Calculated properties

## 2H-aluminum nitride, interstitial O, spin magnetic moments of 0 and 1 μB in charge states 0 and -1, respectively
HSE06 + one-dimensional multiphonon theory results
remark: one charge is never the lowest (negative U); the carrier changes its orbital on the way; one vibration describes it poorly; from an extrapolated curve; such values missed their lab check badly, and real capture can be far faster
direct multiphonon capture cross-section at 300 K (electron capture at charge 0): 2.5e-24 cm²
direct multiphonon capture cross-section at 450 K (electron capture at charge 0): 3.4e-22 cm²
direct multiphonon capture coefficient at 300 K (electron capture at charge 0): 5.3e-17 cm³/s

## HfZrO4 (space group Pc), Au on Hf's site, net spin 0 μB at charge -1 and 1 μB at charge -2
r2SCAN + one-dimensional multiphonon theory with HSE06 coupling results
remark: the host also self-traps holes; other routes probably dominate; depends on where the coupling is taken; such values missed their lab check badly, and real capture can be far faster
direct multiphonon capture cross-section at 300 K (hole capture at charge -2): 2.5e-18 cm²

## diamond cubic silicon, In on a lattice site adjacent to Se on a lattice site, spin magnetic moments of 0 and 1 μB in charge states +1 and 0, respectively
HSE06 + one-dimensional multiphonon theory results
remark: from an extrapolated curve; other routes probably dominate; such values missed their lab check badly, and real capture can be far faster
direct multiphonon capture cross-section at 300 K (electron capture at charge +1): 3.7e-15 cm²
direct multiphonon capture cross-section at 150 K (electron capture at charge +1): 8.1e-16 cm²
direct multiphonon capture cross-section at 450 K (electron capture at charge +1): 8e-15 cm²
direct multiphonon capture coefficient at 300 K (electron capture at charge +1): 7.7e-08 cm³/s
activation energy of the capture cross-section near 300 K (electron capture at charge +1): 0.06 eV

## 4H-SiC (space group P63mc), Mg on Si's site next to interstitial C, on the quasi-cubic site of Si, net spin 1 μB at charge -1 and 0 μB at charge -2
r2SCAN + one-dimensional multiphonon theory with HSE06 coupling results
remark: from an extrapolated curve; other routes probably dominate; such values missed their lab check badly, and real capture can be far faster
direct multiphonon capture cross-section at 300 K (hole capture at charge -2): 7.5e-24 cm²